Relaxed structures from a DFT study of dicobalt hexacarbonyl tert-butylacetylene adsorbed on bare Pt(111)

They can include metastable forms and reference structures, such as a clean host or a free molecule. Learned potentials proposed many of the starting structures, and made any amorphous part.

A slab (C12Co2H10O6Pt64), relaxed in r2SCAN+rVV10 with the first 32 atoms held:
94
Lattice="11.1024 0 0 -5.5512 9.615 0 0 0 31" pbc="T T F"
Pt 0 1.603 5
Pt 2.776 1.603 5
Pt 5.551 1.603 5
Pt 8.327 1.603 5
Pt -1.388 4.006 5
Pt 1.388 4.006 5
Pt 4.163 4.006 5
Pt 6.939 4.006 5
Pt -2.776 6.41 5
Pt 0 6.41 5
Pt 2.776 6.41 5
Pt 5.551 6.41 5
Pt -4.163 8.814 5
Pt -1.388 8.814 5
Pt 1.388 8.814 5
Pt 4.163 8.814 5
Pt 1.388 0.801 7.266
Pt 4.163 0.801 7.266
Pt 6.939 0.801 7.266
Pt 9.715 0.801 7.266
Pt 0 3.205 7.266
Pt 2.776 3.205 7.266
Pt 5.551 3.205 7.266
Pt 8.327 3.205 7.266
Pt -1.388 5.609 7.266
Pt 1.388 5.609 7.266
Pt 4.163 5.609 7.266
Pt 6.939 5.609 7.266
Pt -2.776 8.012 7.266
Pt 0 8.012 7.266
Pt 2.776 8.012 7.266
Pt 5.551 8.012 7.266
Pt 2.764 0.007 9.474
Pt -1.392 2.416 9.486
Pt 4.151 2.404 9.478
Pt 6.934 2.402 9.485
Pt 1.375 2.453 9.526
Pt -2.772 4.817 9.489
Pt 5.53 4.814 9.476
Pt -4.165 7.223 9.479
Pt -1.34 7.196 9.534
Pt 4.122 7.232 9.549
Pt 0.038 9.591 9.53
Pt 5.508 9.606 9.534
Pt 0.023 4.834 9.579
Pt 2.744 4.847 9.575
Pt 1.397 7.212 9.643
Pt 2.772 9.595 9.57
Pt 5.611 6.431 11.705
Pt -0.018 1.613 11.766
Pt 2.769 1.587 11.774
Pt 5.52 1.649 11.763
Pt 8.31 1.665 11.765
Pt -1.438 4.013 11.776
Pt 4.181 3.971 11.753
Pt 6.929 4.017 11.768
Pt -2.825 6.43 11.765
Pt -4.159 8.842 11.788
Pt -1.453 8.876 11.751
Pt 2.807 6.378 11.941
Pt 1.366 3.933 11.982
Pt -0.111 6.458 11.982
Pt 1.332 8.901 11.984
Pt 4.19 8.899 12.002
C 3.742 6.23 13.713
H 4.851 6.287 13.72
C 1.344 3.696 13.931
C -0.34 6.761 13.883
C 1.373 9.274 13.936
C 4.234 8.973 14.005
Co 1.298 5.61 14.113
Co 2.673 7.884 14.19
O 6.329 0.448 14.568
O -1.059 7.35 14.591
O 1.33 2.784 14.663
H 5.205 4.105 14.678
O 4.976 9.487 14.747
C 3.08 5.763 14.809
H 3.768 3.181 15.146
C 4.506 3.904 15.495
C 0.53 5.401 15.648
H 5.638 6.421 15.614
C 2.453 8.166 15.878
C 3.845 5.206 16.007
H 5.064 3.445 16.314
C 4.966 6.17 16.436
O -0.068 5.26 16.609
H 4.573 7.098 16.852
H 2.264 4.084 16.989
O 2.26 8.384 16.982
C 2.98 4.874 17.217
H 5.563 5.685 17.21
H 2.444 5.746 17.592
H 3.621 4.509 18.021

A slab (C12Co2H10O6Pt64), relaxed in r2SCAN+rVV10 with the first 32 atoms held:
94
Lattice="11.1024 0 0 -5.5512 9.615 0 0 0 31" pbc="T T F"
Pt 0 1.603 5
Pt 2.776 1.603 5
Pt 5.551 1.603 5
Pt 8.327 1.603 5
Pt -1.388 4.006 5
Pt 1.388 4.006 5
Pt 4.163 4.006 5
Pt 6.939 4.006 5
Pt -2.776 6.41 5
Pt 0 6.41 5
Pt 2.776 6.41 5
Pt 5.551 6.41 5
Pt -4.163 8.814 5
Pt -1.388 8.814 5
Pt 1.388 8.814 5
Pt 4.163 8.814 5
Pt 1.388 0.801 7.266
Pt 4.163 0.801 7.266
Pt 6.939 0.801 7.266
Pt 9.715 0.801 7.266
Pt 0 3.205 7.266
Pt 2.776 3.205 7.266
Pt 5.551 3.205 7.266
Pt 8.327 3.205 7.266
Pt -1.388 5.609 7.266
Pt 1.388 5.609 7.266
Pt 4.163 5.609 7.266
Pt 6.939 5.609 7.266
Pt -2.776 8.012 7.266
Pt 0 8.012 7.266
Pt 2.776 8.012 7.266
Pt 5.551 8.012 7.266
Pt 0.012 0.006 9.473
Pt -1.376 2.399 9.479
Pt 1.403 2.446 9.534
Pt 4.177 2.401 9.486
Pt 6.946 2.396 9.489
Pt -2.758 4.822 9.477
Pt 0.039 4.833 9.549
Pt 5.553 4.812 9.485
Pt -4.155 7.222 9.478
Pt 4.124 7.19 9.53
Pt -2.726 9.601 9.526
Pt 2.739 9.581 9.534
Pt 2.761 4.82 9.57
Pt -1.337 7.219 9.576
Pt 1.384 7.202 9.644
Pt 0.013 9.581 9.58
Pt -1.397 3.944 11.706
Pt 0.024 1.586 11.788
Pt 2.795 1.613 11.766
Pt 5.584 1.642 11.776
Pt 8.37 1.636 11.765
Pt 4.228 3.989 11.765
Pt 6.955 4.009 11.769
Pt -2.813 6.411 11.754
Pt 5.61 6.413 11.762
Pt -4.172 8.827 11.773
Pt 4.252 8.84 11.751
Pt -0.042 6.398 11.944
Pt 1.449 3.941 12.003
Pt 2.882 6.415 11.981
Pt -1.44 8.869 11.981
Pt 1.487 8.886 11.983
H -1.139 4.679 13.728
C -0.632 5.667 13.721
C 3.191 6.191 13.931
C 1.868 8.925 13.882
C -1.641 8.998 13.929
C 1.501 3.87 14.006
Co 0.047 8.094 14.111
Co 1.337 5.767 14.191
O 4.175 6.308 14.56
O 2.74 9.247 14.591
O 1.582 2.972 14.749
H 7.909 5.444 14.709
O -2.43 9.457 14.661
C -0.699 6.474 14.817
H -3.283 7.153 15.164
C -3.017 6.157 15.519
H -1.381 3.931 15.638
C 0.245 8.882 15.639
C 1.7 5.824 15.876
C -1.555 6.091 16.022
H 7.416 5.905 16.344
C -1.269 4.643 16.458
O 0.417 9.484 16.592
H -0.268 4.529 16.874
O 1.993 5.89 16.978
H -1.747 8.026 16.993
H -1.986 4.367 17.233
C -1.409 7.016 17.225
H -0.384 7.054 17.593
H -2.037 6.642 18.036

A slab (C12Co2H10O6Pt64), relaxed in r2SCAN+rVV10 with the first 32 atoms held:
94
Lattice="11.1024 0 0 -5.5512 9.615 0 0 0 31" pbc="T T F"
Pt 0 1.603 5
Pt 2.776 1.603 5
Pt 5.551 1.603 5
Pt 8.327 1.603 5
Pt -1.388 4.006 5
Pt 1.388 4.006 5
Pt 4.163 4.006 5
Pt 6.939 4.006 5
Pt -2.776 6.41 5
Pt 0 6.41 5
Pt 2.776 6.41 5
Pt 5.551 6.41 5
Pt -4.163 8.814 5
Pt -1.388 8.814 5
Pt 1.388 8.814 5
Pt 4.163 8.814 5
Pt 1.388 0.801 7.266
Pt 4.163 0.801 7.266
Pt 6.939 0.801 7.266
Pt 9.715 0.801 7.266
Pt 0 3.205 7.266
Pt 2.776 3.205 7.266
Pt 5.551 3.205 7.266
Pt 8.327 3.205 7.266
Pt -1.388 5.609 7.266
Pt 1.388 5.609 7.266
Pt 4.163 5.609 7.266
Pt 6.939 5.609 7.266
Pt -2.776 8.012 7.266
Pt 0 8.012 7.266
Pt 2.776 8.012 7.266
Pt 5.551 8.012 7.266
Pt 2.772 0.009 9.498
Pt 11.077 0.021 9.527
Pt 1.353 2.39 9.537
Pt 6.923 2.414 9.546
Pt -0.036 4.797 9.525
Pt 2.771 4.815 9.47
Pt 5.58 4.792 9.538
Pt -1.393 7.214 9.483
Pt 6.934 7.214 9.486
Pt 1.383 7.253 9.528
Pt 4.161 7.253 9.517
Pt 5.57 0.017 9.565
Pt 8.304 0.025 9.555
Pt 4.173 2.379 9.553
Pt 9.7 2.41 9.569
Pt 8.323 4.78 9.564
Pt 2.757 1.621 11.828
Pt 8.236 1.654 11.791
Pt 1.415 4.057 11.767
Pt 4.117 4.054 11.772
Pt -2.786 6.446 11.769
Pt -0.006 6.42 11.762
Pt 2.79 6.397 11.777
Pt 5.527 6.447 11.783
Pt -4.151 8.772 11.768
Pt -1.419 8.796 11.766
Pt 4.166 8.787 11.889
Pt 0.006 1.624 11.952
Pt 5.457 1.625 11.963
Pt -1.332 4.078 11.966
Pt 6.875 4.088 11.982
Pt 1.363 8.734 11.968
H 1.464 1.368 12.923
C 9.558 0.863 13.082
C 5.309 1.545 13.928
C -1.23 4.214 13.954
C 6.955 4.259 13.956
C 1.453 8.554 13.954
Co 7.145 0.822 14.074
Co 8.428 2.991 14.055
H 5.903 8.959 14.31
C 9.182 0.988 14.402
O 4.452 1.868 14.655
O -0.537 4.819 14.673
O 6.312 4.882 14.708
O 1.46 7.635 14.675
H 4.474 8.052 14.841
H 0.598 1.826 14.908
C 5.207 8.806 15.14
C 10.077 0.509 15.56
C 6.689 0.747 15.743
C 0.07 1.558 15.824
C 8.352 3.242 15.758
H 5.776 8.41 15.985
H -0.334 2.471 16.262
H 0.796 1.142 16.527
H 3.075 9.023 16.749
O 6.258 0.703 16.798
C 9.335 0.23 16.864
O 8.27 3.491 16.869
H 8.815 1.102 17.254
H 4.514 9.543 17.617

A slab (C12Co2H10O6Pt64), relaxed in r2SCAN+rVV10 with the first 32 atoms held:
94
Lattice="11.1024 0 0 -5.5512 9.615 0 0 0 31" pbc="T T F"
Pt 0 1.603 5
Pt 2.776 1.603 5
Pt 5.551 1.603 5
Pt 8.327 1.603 5
Pt -1.388 4.006 5
Pt 1.388 4.006 5
Pt 4.163 4.006 5
Pt 6.939 4.006 5
Pt -2.776 6.41 5
Pt 0 6.41 5
Pt 2.776 6.41 5
Pt 5.551 6.41 5
Pt -4.163 8.814 5
Pt -1.388 8.814 5
Pt 1.388 8.814 5
Pt 4.163 8.814 5
Pt 1.388 0.801 7.266
Pt 4.163 0.801 7.266
Pt 6.939 0.801 7.266
Pt 9.715 0.801 7.266
Pt 0 3.205 7.266
Pt 2.776 3.205 7.266
Pt 5.551 3.205 7.266
Pt 8.327 3.205 7.266
Pt -1.388 5.609 7.266
Pt 1.388 5.609 7.266
Pt 4.163 5.609 7.266
Pt 6.939 5.609 7.266
Pt -2.776 8.012 7.266
Pt 0 8.012 7.266
Pt 2.776 8.012 7.266
Pt 5.551 8.012 7.266
Pt -0.001 0.009 9.485
Pt 2.801 0.019 9.541
Pt 8.299 0.02 9.55
Pt 9.694 2.385 9.537
Pt 0.009 4.809 9.482
Pt 2.796 4.782 9.529
Pt 8.297 4.791 9.528
Pt 1.381 7.246 9.52
Pt 4.157 7.206 9.477
Pt 6.938 7.206 9.476
Pt -1.389 7.266 9.544
Pt 5.559 0.015 9.561
Pt 1.432 2.384 9.554
Pt 4.177 2.405 9.568
Pt 6.946 2.408 9.565
Pt 5.553 4.771 9.552
Pt 2.752 6.399 11.748
Pt -4.215 8.757 11.746
Pt 4.173 8.786 11.745
Pt 0.015 1.582 11.804
Pt 5.551 1.598 11.768
Pt -1.358 4.05 11.761
Pt 1.354 4.028 11.838
Pt -2.766 6.421 11.774
Pt -0.036 6.391 11.787
Pt 5.535 6.423 11.751
Pt 4.094 4.061 11.931
Pt 1.381 8.713 11.925
Pt 2.748 1.518 12.013
Pt 8.423 1.624 11.957
Pt 7.001 4.072 11.986
Pt -1.468 8.77 12.003
H 1.271 2.486 12.767
C 3.735 0.494 13.627
C 4.952 1.209 13.66
C 8.679 1.426 13.931
C 4.059 4.277 13.911
C 1.472 8.568 13.911
H -4.389 8.91 13.937
Co 6.85 0.827 13.956
Co 5.503 3.069 13.977
C 6.955 4.313 13.983
H -3.156 7.672 14.361
O 9.572 1.658 14.648
O 3.387 4.895 14.642
O 7.626 4.929 14.714
O 1.566 7.668 14.65
C -3.62 8.608 14.676
H 1.381 1.613 14.802
C 2.955 0.1 14.893
C 2.221 1.337 15.441
H 2.882 2.198 15.535
H -4.166 8.426 15.606
H -0.963 8.417 15.559
C 6.989 0.748 15.677
C 5.391 3.102 15.699
C -1.596 9.216 15.95
H 4.582 0.413 16.313
H 1.826 1.098 16.43
O 7.166 0.654 16.8
O 5.296 3.177 16.835
H -2.152 8.824 16.803

A slab (C12Co2H10O6Pt64), relaxed in r2SCAN+rVV10 with the first 32 atoms held:
94
Lattice="11.1024 0 0 -5.5512 9.615 0 0 0 31" pbc="T T F"
Pt 0 1.603 5
Pt 2.776 1.603 5
Pt 5.551 1.603 5
Pt 8.327 1.603 5
Pt -1.388 4.006 5
Pt 1.388 4.006 5
Pt 4.163 4.006 5
Pt 6.939 4.006 5
Pt -2.776 6.41 5
Pt 0 6.41 5
Pt 2.776 6.41 5
Pt 5.551 6.41 5
Pt -4.163 8.814 5
Pt -1.388 8.814 5
Pt 1.388 8.814 5
Pt 4.163 8.814 5
Pt 1.388 0.801 7.266
Pt 4.163 0.801 7.266
Pt 6.939 0.801 7.266
Pt 9.715 0.801 7.266
Pt 0 3.205 7.266
Pt 2.776 3.205 7.266
Pt 5.551 3.205 7.266
Pt 8.327 3.205 7.266
Pt -1.388 5.609 7.266
Pt 1.388 5.609 7.266
Pt 4.163 5.609 7.266
Pt 6.939 5.609 7.266
Pt -2.776 8.012 7.266
Pt 0 8.012 7.266
Pt 2.776 8.012 7.266
Pt 5.551 8.012 7.266
Pt -0.002 0.028 9.527
Pt 2.779 0.04 9.54
Pt 6.926 2.403 9.477
Pt -2.748 4.79 9.53
Pt 5.516 4.788 9.512
Pt -4.139 7.211 9.474
Pt 1.365 7.184 9.534
Pt 4.158 7.204 9.483
Pt -0.002 9.61 9.494
Pt 2.771 9.605 9.492
Pt -1.367 2.415 9.551
Pt 1.381 2.4 9.592
Pt 4.125 2.413 9.565
Pt 0 4.787 9.564
Pt 2.757 4.782 9.553
Pt -1.345 7.178 9.569
Pt 8.272 1.601 11.738
Pt 5.547 1.591 11.771
Pt 6.908 4.012 11.752
Pt 1.332 4.053 11.819
Pt -2.805 6.443 11.803
Pt 2.808 6.422 11.77
Pt 5.592 6.423 11.76
Pt -4.157 8.769 11.775
Pt -1.396 8.804 11.782
Pt 4.185 8.794 11.777
Pt 1.341 8.851 11.806
Pt -0.031 1.514 11.941
Pt 4.216 4.04 11.941
Pt 2.782 1.545 12.02
Pt -1.515 4.029 11.951
Pt -0.038 6.454 12.053
H 2.802 8.043 12.642
C 1.228 4.732 13.744
C -0.38 1.343 13.892
C -1.783 3.902 13.94
C 4.344 4.128 13.923
C 0.602 5.941 13.883
C 2.906 1.518 14.021
Co -0.051 3.207 14.018
Co 2.592 3.407 14.038
H -0.518 8.531 14.19
H 1.911 8.323 14.52
O 10.472 0.424 14.574
O 8.44 4.2 14.65
O 5.172 4.513 14.653
O 2.995 0.629 14.774
H -1.657 7.314 14.794
C -0.704 7.81 14.993
C 0.444 6.811 15.115
H 2.632 6.91 15.32
C 1.769 7.581 15.308
C -0.113 2.976 15.731
C 2.752 3.445 15.754
H -0.798 8.373 15.923
H -0.746 5.416 16.291
H 1.723 8.11 16.262
C 0.2 5.952 16.363
H 1.01 5.247 16.537
O -0.212 2.735 16.842
O 2.91 3.458 16.885
H 0.144 6.614 17.229

A slab (C12Co2H10O6Pt64), relaxed in r2SCAN+rVV10 with the first 32 atoms held:
94
Lattice="11.1024 0 0 -5.5512 9.615 0 0 0 31" pbc="T T F"
Pt 0 1.603 5
Pt 2.776 1.603 5
Pt 5.551 1.603 5
Pt 8.327 1.603 5
Pt -1.388 4.006 5
Pt 1.388 4.006 5
Pt 4.163 4.006 5
Pt 6.939 4.006 5
Pt -2.776 6.41 5
Pt 0 6.41 5
Pt 2.776 6.41 5
Pt 5.551 6.41 5
Pt -4.163 8.814 5
Pt -1.388 8.814 5
Pt 1.388 8.814 5
Pt 4.163 8.814 5
Pt 1.388 0.801 7.266
Pt 4.163 0.801 7.266
Pt 6.939 0.801 7.266
Pt 9.715 0.801 7.266
Pt 0 3.205 7.266
Pt 2.776 3.205 7.266
Pt 5.551 3.205 7.266
Pt 8.327 3.205 7.266
Pt -1.388 5.609 7.266
Pt 1.388 5.609 7.266
Pt 4.163 5.609 7.266
Pt 6.939 5.609 7.266
Pt -2.776 8.012 7.266
Pt 0 8.012 7.266
Pt 2.776 8.012 7.266
Pt 5.551 8.012 7.266
Pt -1.387 2.404 9.481
Pt 1.38 2.402 9.48
Pt 4.153 2.405 9.471
Pt 6.94 2.447 9.524
Pt -0.013 4.807 9.487
Pt 2.779 4.847 9.539
Pt 5.553 4.827 9.536
Pt -1.426 7.191 9.507
Pt 1.418 7.208 9.521
Pt -2.821 9.59 9.524
Pt 0.003 9.61 9.462
Pt 2.809 9.606 9.525
Pt 8.289 4.827 9.593
Pt 4.172 7.209 9.599
Pt 6.915 7.207 9.606
Pt 5.543 9.572 9.587
Pt 5.53 1.585 11.741
Pt 0.008 6.415 11.732
Pt -1.364 8.838 11.748
Pt -0.008 1.634 11.772
Pt 2.771 1.622 11.762
Pt 8.312 1.624 11.755
Pt 4.11 3.947 11.758
Pt -1.367 3.982 11.78
Pt 1.362 3.98 11.772
Pt 1.348 8.845 11.762
Pt 5.511 6.364 11.89
Pt 6.956 3.973 11.996
Pt -2.695 6.396 11.961
Pt 2.7 6.382 11.997
Pt -4.152 8.883 11.988
Pt 4.128 8.88 11.999
C 6.323 4.367 13.816
C 5.628 5.574 13.758
C -2.37 6.617 13.924
C 3.821 9.004 13.95
C 2.464 6.455 13.967
C -3.894 8.996 13.96
H 6.78 1.586 14.063
Co 6.934 7.128 14.058
Co 4.217 7.185 14.145
H 5.074 1.97 14.434
H 4.713 5.524 14.444
O 9.087 0.295 14.642
H 8.625 3.23 14.637
O -1.434 6.477 14.61
O 1.861 0.288 14.672
O 1.615 6.127 14.699
C 6.107 2.049 14.79
C 6.499 3.51 15.053
C 7.984 3.551 15.462
H 6.192 1.484 15.721
H 8.287 4.551 15.772
C -4.088 7.211 15.775
C 4.084 7.36 15.861
H 4.56 3.951 15.96
C 5.623 4.026 16.205
H 8.137 2.866 16.298
H 5.856 5.055 16.477
O -3.957 7.308 16.907
O 3.941 7.499 16.984
H 5.801 3.407 17.085

A slab (C12Co2H10O6Pt64), relaxed in r2SCAN+rVV10 with the first 32 atoms held:
94
Lattice="11.1024 0 0 -5.5512 9.615 0 0 0 31" pbc="T T F"
Pt 0 1.603 5
Pt 2.776 1.603 5
Pt 5.551 1.603 5
Pt 8.327 1.603 5
Pt -1.388 4.006 5
Pt 1.388 4.006 5
Pt 4.163 4.006 5
Pt 6.939 4.006 5
Pt -2.776 6.41 5
Pt 0 6.41 5
Pt 2.776 6.41 5
Pt 5.551 6.41 5
Pt -4.163 8.814 5
Pt -1.388 8.814 5
Pt 1.388 8.814 5
Pt 4.163 8.814 5
Pt 1.388 0.801 7.266
Pt 4.163 0.801 7.266
Pt 6.939 0.801 7.266
Pt 9.715 0.801 7.266
Pt 0 3.205 7.266
Pt 2.776 3.205 7.266
Pt 5.551 3.205 7.266
Pt 8.327 3.205 7.266
Pt -1.388 5.609 7.266
Pt 1.388 5.609 7.266
Pt 4.163 5.609 7.266
Pt 6.939 5.609 7.266
Pt -2.776 8.012 7.266
Pt 0 8.012 7.266
Pt 2.776 8.012 7.266
Pt 5.551 8.012 7.266
Pt 1.413 2.371 9.524
Pt 6.912 2.388 9.546
Pt 9.68 2.376 9.506
Pt -0.001 4.8 9.453
Pt 2.811 4.786 9.511
Pt 8.293 4.792 9.502
Pt -1.399 7.242 9.519
Pt 1.388 7.244 9.509
Pt 4.164 7.216 9.493
Pt 6.928 7.213 9.476
Pt 5.538 9.61 9.48
Pt 2.799 0.011 9.585
Pt 8.277 0.02 9.596
Pt 4.165 2.383 9.59
Pt 5.553 4.764 9.58
Pt -0.012 9.611 9.582
Pt -1.353 4.021 11.727
Pt 1.362 4.02 11.748
Pt -2.815 6.378 11.744
Pt -0.008 6.363 11.739
Pt 2.778 6.401 11.74
Pt 5.526 1.51 11.845
Pt -0.061 1.591 11.763
Pt 5.554 6.418 11.774
Pt -4.235 8.786 11.766
Pt 4.157 8.826 11.785
Pt 2.661 1.582 11.984
Pt 8.327 1.656 11.974
Pt 6.964 4.012 11.962
Pt 4.161 4.065 11.958
Pt -1.477 8.721 11.991
Pt 1.431 8.733 12
C 7.382 2.794 13.556
C 6.206 1.953 13.717
H -1.098 3.942 13.862
C -1.485 8.358 13.94
C 1.424 8.361 13.948
C 2.404 1.826 13.954
Co 4.26 2.324 13.978
C 4.096 4.194 13.95
Co -0.055 9.54 14.143
H -2.335 5.184 14.283
H 6.593 1.151 14.468
H 9.692 1.557 14.564
C -1.872 4.248 14.598
O -2.174 7.679 14.606
O 1.491 1.657 14.664
O 4.019 5.084 14.703
O 2.083 7.707 14.658
C 8.207 3.144 14.812
C 8.953 1.887 15.298
H 8.282 1.05 15.508
H -1.323 4.432 15.525
H 6.603 4.435 15.556
C 4.187 2.31 15.699
C 7.24 3.622 15.91
C -0.126 9.298 15.856
H 9.477 2.126 16.226
H 6.611 2.808 16.267
O 4.066 2.349 16.835
H 7.819 3.987 16.761
O -0.156 9.072 16.973

The free adsorbate (C12Co2H10O6), relaxed in r2SCAN+rVV10:
30
C12Co2H10O6
C 2.066 -1.87 -0.345
C 0.689 -1.807 0.326
C -0.198 -2.948 -0.199
C 0.856 -1.94 1.845
C 0.002 -0.536 -0.008
C -1 0.059 -0.494
Co 0.393 1.496 0.181
C 0.472 1.351 1.94
O 0.622 1.312 3.076
C 0.37 3.242 0.172
O 0.396 4.387 0.186
C 1.805 1.356 -0.875
O 2.777 1.316 -1.481
Co -1.934 1.687 -0.919
C -3.405 2.34 -1.598
O -4.377 2.739 -2.047
C -2.343 2.113 0.75
O -2.656 2.469 1.791
C -0.916 2.156 -2.288
O -0.315 2.541 -3.182
H 2.524 -2.839 -0.137
H 2.724 -1.091 0.042
H 1.986 -1.75 -1.426
H -0.327 -2.874 -1.28
H 0.269 -3.909 0.028
H -1.182 -2.923 0.271
H 1.521 -1.17 2.235
H -0.104 -1.86 2.357
H 1.291 -2.914 2.075
H -2.002 -0.134 -0.997

A slab (C12Co2H10O6Pt64), relaxed in rev-vdW-DF2 with the first 32 atoms held:
94
Lattice="11.1835 0 0 -5.5917 9.6852 0 0 0 31.2263" pbc="T T F"
Pt 0 1.615 5.037
Pt 2.796 1.615 5.037
Pt 5.591 1.615 5.037
Pt 8.388 1.615 5.037
Pt -1.398 4.035 5.037
Pt 1.398 4.035 5.037
Pt 4.193 4.035 5.037
Pt 6.99 4.035 5.037
Pt -2.796 6.457 5.037
Pt 0 6.457 5.037
Pt 2.796 6.457 5.037
Pt 5.592 6.457 5.037
Pt -4.193 8.878 5.037
Pt -1.398 8.878 5.037
Pt 1.398 8.878 5.037
Pt 4.193 8.878 5.037
Pt 1.398 0.807 7.319
Pt 4.193 0.807 7.319
Pt 6.99 0.807 7.319
Pt 9.786 0.807 7.319
Pt 0 3.228 7.319
Pt 2.796 3.228 7.319
Pt 5.592 3.228 7.319
Pt 8.388 3.228 7.319
Pt -1.398 5.65 7.319
Pt 1.398 5.65 7.319
Pt 4.193 5.65 7.319
Pt 6.99 5.65 7.319
Pt -2.796 8.07 7.319
Pt 0 8.07 7.319
Pt 2.796 8.07 7.319
Pt 5.592 8.07 7.319
Pt -1.398 2.422 9.549
Pt 1.391 2.419 9.549
Pt 4.184 2.423 9.54
Pt 0.003 9.679 9.531
Pt 6.99 2.464 9.591
Pt -0.012 4.841 9.555
Pt 2.8 4.881 9.608
Pt 5.594 4.861 9.604
Pt -1.435 7.245 9.575
Pt 1.43 7.259 9.588
Pt -2.84 9.661 9.592
Pt 2.829 9.675 9.592
Pt 8.351 4.862 9.66
Pt 4.202 7.262 9.668
Pt 6.967 7.26 9.674
Pt 5.585 9.643 9.653
Pt 2.794 1.634 11.842
Pt 5.572 1.597 11.82
Pt 8.374 1.636 11.833
Pt 4.145 3.975 11.843
Pt 0.01 6.46 11.81
Pt -1.373 8.903 11.829
Pt 1.36 8.907 11.841
Pt -0.007 1.646 11.851
Pt -1.376 4.011 11.862
Pt 1.375 4.009 11.854
Pt -2.711 6.443 12.047
Pt 5.557 6.405 11.97
Pt 7.008 3.999 12.079
Pt 2.723 6.426 12.083
Pt -4.181 8.947 12.07
Pt 4.159 8.942 12.079
C 5.679 5.612 13.85
C 6.376 4.399 13.913
C -2.39 6.676 14.02
C 3.856 9.073 14.043
C 2.489 6.492 14.067
Co 6.976 7.181 14.144
C -3.956 9.068 14.057
H 6.814 1.609 14.155
Co 4.249 7.242 14.232
H 4.757 5.567 14.54
H 5.105 2 14.566
O 9.166 0.295 14.747
H 8.689 3.247 14.734
O -1.455 6.544 14.72
O 1.816 0.291 14.786
O 1.643 6.153 14.809
C 6.153 2.078 14.901
C 6.554 3.543 15.156
C 8.046 3.578 15.563
H 6.258 1.507 15.837
H 8.359 4.585 15.869
C -4.118 7.261 15.873
C 4.113 7.416 15.959
H 4.608 3.998 16.07
C 5.681 4.065 16.314
H 8.198 2.893 16.41
H 5.922 5.098 16.592
O -3.974 7.362 17.011
O 3.96 7.554 17.09
H 5.856 3.438 17.2

A slab (C12Co2H10O6Pt64), relaxed in vdW-DF2 with the first 32 atoms held:
94
Lattice="11.6431 0 0 -5.8215 10.0832 0 0 0 32.5097" pbc="T T F"
Pt 0 1.681 5.243
Pt 2.911 1.681 5.243
Pt 5.821 1.681 5.243
Pt 8.732 1.681 5.243
Pt -1.456 4.201 5.243
Pt 1.456 4.201 5.243
Pt 4.366 4.201 5.243
Pt 7.277 4.201 5.243
Pt -2.911 6.722 5.243
Pt 0 6.722 5.243
Pt 2.911 6.722 5.243
Pt 5.821 6.722 5.243
Pt -4.366 9.243 5.243
Pt -1.456 9.243 5.243
Pt 1.456 9.243 5.243
Pt 4.366 9.243 5.243
Pt 1.456 0.84 7.62
Pt 4.366 0.84 7.62
Pt 7.277 0.84 7.62
Pt 10.188 0.84 7.62
Pt 0 3.361 7.62
Pt 2.911 3.361 7.62
Pt 5.821 3.361 7.62
Pt 8.732 3.361 7.62
Pt -1.456 5.882 7.62
Pt 1.456 5.882 7.62
Pt 4.366 5.882 7.62
Pt 7.277 5.882 7.62
Pt -2.911 8.402 7.62
Pt 0 8.402 7.62
Pt 2.911 8.402 7.62
Pt 5.821 8.402 7.62
Pt -1.447 2.524 9.918
Pt 1.45 2.517 9.921
Pt 4.35 2.542 9.913
Pt -0.01 5.048 9.922
Pt 0.007 10.081 9.898
Pt 7.269 2.611 9.969
Pt 2.936 5.119 10.016
Pt 5.831 5.093 10.049
Pt -1.524 7.539 9.96
Pt 1.527 7.567 9.968
Pt -2.988 10.038 9.983
Pt 2.978 10.061 9.969
Pt 8.668 5.09 10.088
Pt 7.234 7.547 10.144
Pt 5.814 9.999 10.094
Pt 4.421 7.543 10.185
Pt 0.023 6.758 12.234
Pt 0.015 1.73 12.321
Pt 2.912 1.696 12.306
Pt 5.79 1.687 12.283
Pt 8.702 1.736 12.254
Pt 4.311 4.122 12.324
Pt -1.416 4.201 12.321
Pt 1.429 4.167 12.32
Pt -1.416 9.297 12.288
Pt 1.414 9.311 12.289
Pt 2.824 6.651 12.64
Pt -2.789 6.753 12.617
Pt 4.336 9.378 12.623
Pt 7.354 4.154 12.678
Pt -4.359 9.31 12.652
Pt 5.766 6.561 12.772
C 6.909 4.52 14.607
C 6.176 5.689 14.638
C -2.452 6.996 14.639
C 2.465 6.8 14.681
Co 4.111 7.769 14.729
C -4.107 9.434 14.683
C 3.953 9.634 14.652
H 7.228 1.702 14.769
Co -4.295 7.494 14.849
H 9.317 3.256 15.147
O 9.592 0.495 15.334
O -1.499 6.874 15.319
O 1.867 0.286 15.383
H 5.648 2.179 15.423
H 5.399 5.761 15.398
O 1.611 6.402 15.382
C 6.726 2.188 15.604
C 7.249 3.64 15.818
C 8.793 3.614 16.034
H -2.47 4.606 16.286
H 6.931 1.603 16.504
C 4.245 7.708 16.506
C -4.236 7.626 16.626
H 9.024 2.936 16.857
H 5.484 4.2 17.022
C 6.574 4.185 17.112
H 6.921 5.184 17.369
O 4.263 7.697 17.659
O -4.133 7.76 17.764
H 6.828 3.524 17.942
